DFT results

Task: estimate the hybrid DFT (HSE06) result for the (110) facet of vacancy-ordered double perovskite Rb₂PdBr₆ (film 10.9 angstroms in thickness).
Answer: theoretical energy band gap 1.71 eV

Task: estimate the hybrid DFT (HSE06) result for the (100) surface of Ti6CN3 (space group P21/m) (8.0 Å film).
Answer: theoretical energy band gap 0.00 eV

Task: estimate the revTPSS result for the (100) facet of ScAgTe₂O₈ (space group Cmmm) (film 10.1 angstroms in thickness).
Answer: theoretical energy band gap 0.00 eV

Q: What does DFT-LDA give for NbAl₃ (space group Pm3̄m)?
A: The theoretical energy band gap is 0.00 eV.
In the lab, NbAl3 (phase not stated) shows a band gap of 0 eV (metallic, no gap).

Q: What does PBE0@PBE give for the (111) facet of vacancy-ordered double perovskite Cs₂SnBr₆ (film 6.2 angstroms in thickness)?
A: The theoretical energy band gap is 3.69 eV.

Task: estimate the r²SCAN+D3(BJ) result for a 2D form of HfSn₂S₆ (space group P3̄1m) (3-layer stack).
Answer: theoretical energy band gap 1.20 eV

Q: What does HSEsol give for Mg2Cd4Se5Te (space group Cm)?
A: The theoretical energy band gap is 1.66 eV.

Q: What does HSE12 give for CdI2-type CaI2 (space group P-3m1)?
A: The theoretical energy band gap is 5.08 eV.
When CaI2 (P-3m1) is measured, the band gap is 6.0 eV.

Task: estimate the DFT-LDA result for the (001) facet of Cu₂Ge (space group P4/nmm) (film 11.9 angstroms in thickness).
Answer: theoretical energy band gap 0.00 eV

Task: estimate the DFT (PBEsol) result for the (112̄0) facet of Hf₂Ni₃CuAl₂ (space group P3m1) (film 10.2 angstroms in thickness).
Answer: theoretical energy band gap 0.00 eV

Task: estimate the hybrid DFT (HSE06) result for Th2Tl2Au2SeS5 (space group Amm2).
Answer: theoretical energy band gap 2.20 eV

Q: What does DFT (PBEsol) give for CdAl₄As₄Se (space group R3m)?
A: The theoretical energy band gap is 1.45 eV.

Task: estimate the hybrid DFT (HSE06) result for the (110) facet of WSi (space group P4/nmm) (film 11.2 angstroms in thickness).
Answer: theoretical energy band gap 0.00 eV

Q: What does hybrid DFT (HSE06) give for the (11-20) surface of RbLiRuF6 (space group P312) (10.6 Å film)?
A: The theoretical energy band gap is 1.89 eV.

Q: What does rev-vdW-DF2 give for In₃TeF₇ (space group Cm)?
A: The theoretical energy band gap is 2.06 eV.

Task: estimate the PBEsol+DMFT result for La3CoBi (space group R-3m).
Answer: theoretical energy band gap 0.00 eV

Task: estimate the PBEsol+DMFT result for Co₅RuNi₆Cu₃ (space group P31m).
Answer: theoretical energy band gap 0.00 eV

Q: What does MS1 give for a (110) slab of Zr₃Ag₅ (film thickness ~7 Å)?
A: The theoretical energy band gap is 0.00 eV.

Q: What does hybrid DFT (HSE06) give for Ba₃NiRu₂Ir₃Sb₄As₂ (space group C2)?
A: The theoretical energy band gap is 0.00 eV.

Task: estimate the hybrid DFT (HSE06) result for K₂MnH₆ (space group Fm3̄m).
Answer: theoretical energy band gap 4.57 eV

Q: What does DFT (PBEsol) give for the (112̄0) facet of MAX-phase Hf₂AlC (film 6.5 angstroms in thickness)?
A: The theoretical energy band gap is 0.00 eV.

Q: What does DFT (PBEsol) give for the (110) facet of V₅Mo₃ (space group P4/mmm) (film 10.7 angstroms in thickness)?
A: The theoretical energy band gap is 0.00 eV.

Q: What does r²SCAN+SOC give for the (100) facet of Ag₂Sn (space group I4/mmm) (film 7.3 angstroms in thickness)?
A: The theoretical energy band gap is 0.00 eV.

Q: What does hybrid DFT (HSE06) give for the (110) surface of Tl2WCl4Br2 (space group C2/m) (11.4 Å film) (remark: doubtful)?
A: The theoretical energy band gap is 0.29 eV.